Q: What does PBE+D3(BJ) give for GeSSe (space group #156)?
A: The bulk modulus is 39 GPa.

Q: What does PBEsol give for ordered Zn<sub>0.5</sub>Cd<sub>0.5</sub>Se (space group #8)?
A: The mean distance from Cd to its 4 nearest neighbours is 2.618 Å and the mean distance from Zn to its 4 nearest neighbours is 2.467 Å.

Q: What does HSE06 give for ordered AlP<sub>0.5</sub>Sb<sub>0.5</sub> (space group #115) (-0.75% uniaxial strain along [001])?
A: The computed band gap is 1.22 eV.

Q: What does PBEsol give for TiNbTaAl<sub>5</sub> (space group #123)?
A: The shear modulus (Hill average) is 75.36 GPa, the Young's modulus (Hill average) is 189.9 GPa, the elastic constant C11 is 194.8 GPa, the elastic constant C12 is 145.9 GPa, the elastic constant C13 is 69.06 GPa and the elastic constant C33 is 232.8 GPa.

Task: estimate the PBEsol result for rock-salt TaC (space group Fm-3m) (at 2.5 GPa).
Answer: lattice constant a 4.429 Å, density 14.76 g/cm³, mean distance to the nearest neighbour 2.214 Å, shortest distance from Ta to its first shell of neighbours 2.214 Å, longest distance from Ta to its first shell of neighbours 2.214 Å and change in volume -0.712 %
When TaC (Fm-3m) at ambient pressure is measured, a = 4.456 Å. When TaC (NaCl type, Fm-3m) at ambient pressure is measured, the density is 14.5 g/cm³ (X-ray density).

Q: What does r²SCAN give for L10 titanium aluminide (at 10 GPa)?
A: The volume is 14.9 Å³ per atom.

Q: What does PET-OMAD-S (machine-learned potential) give for ordered SrTe<sub>0.5</sub>Se<sub>0.5</sub> (space group #123)?
A: The shear modulus (Hill average) is 22.92 GPa, the Young's modulus (Hill average) is 56.67 GPa, the highest zone-centre vibration of the computed cell is 153.8 cm⁻¹, the energy of mixing from SrSe and SrTe in the Fm-3m structure is 37.93 meV/atom, the Poisson's ratio (Hill average) is 0.236 and the longitudinal speed of sound in a polycrystal is 3.722 km/s.

Q: What does PBEsol give for ordered Sc<sub>0.5</sub>Al<sub>0.5</sub>N (space group #123) (-1% uniaxial strain along [110])?
A: The mean electron effective mass is 0.20 electron masses.